Calculated properties

HISS predicts that ordered RuGe0.25Si0.75 in R3 (under 2 GPa pressure) has a calculated bandgap energy of 0.9 eV.